the gas-phase reaction Ag(hfac)(PMe3) → Ag(hfac) + PMe3, hfac: hexafluoroacetylacetonato by PBE0-D3(BJ) → r(Ag-P), leaving ligand, reactant geometry 2.317 Å, summed Wiberg-Mayer bond order to the departing ligand 0.54, relaxed force constant of the dissociating bond 134 N/m, q_Bader(leaving ligand) in the reactant 0.34 e, unrelaxed electronic dissociation energy 193 kJ mol⁻¹